Crystal, Symmetry, System, Method, Remark, Result
beta-gallium oxide, C2/m, "H–C defect pair (H(i)–C(O)), on the O site with 3 Ga neighbours at a mean 1.91 Å, net spin 0 μB at charge +1 and 1 μB at charge 0, in a metastable form at charge +1", HSE06 hybrid DFT, "a lower electronic state was found; one charge is never the lowest (negative U); one vibration describes it poorly; from an extrapolated curve; such barriers missed their lab check, and real ones can be far lower", classical capture barrier from the configuration-coordinate curves (electron capture at charge +1) 1.30 eV; Marcus capture barrier (electron capture at charge +1) 0.21 eV
baddeleyite-type hafnium oxide, -, "vacancy–vacancy defect pair (Va(O)–Va(O)), on the O site with 4 Hf neighbours at a mean 2.20 Å and the O site with 3 Hf neighbours at a mean 2.08 Å, net spin 1 μB at charge +1 and 0 μB at charge 0", r2SCAN meta-GGA, "such barriers missed their lab check, and real ones can be far lower", classical capture barrier from the configuration-coordinate curves (electron capture at charge +1) 0.09 eV; Marcus capture barrier (electron capture at charge +1) 0.07 eV
HZO, Pc, "substitutional Ge on the Hf site (Ge(Hf)), net spin 0 μB at charge 0 and 1 μB at charge -1", r2SCAN meta-GGA, "one charge is never the lowest (negative U); one vibration describes it poorly; from an extrapolated curve; such barriers missed their lab check, and real ones can be far lower", classical capture barrier from the configuration-coordinate curves (electron capture at charge 0) 0.08 eV; Marcus capture barrier (electron capture at charge 0) 0.04 eV
4H-silicon carbide, -, "vacancy–N defect pair (Va(Si)–N(C)), on the hexagonal site of C and the quasi-cubic site of Si, net spin 1 μB at charge -2 and 0 μB at charge -3", HISS, "such barriers missed their lab check, and real ones can be far lower", classical capture barrier from the configuration-coordinate curves (electron capture at charge -2) 0.01 eV; Marcus capture barrier (electron capture at charge -2) 0.01 eV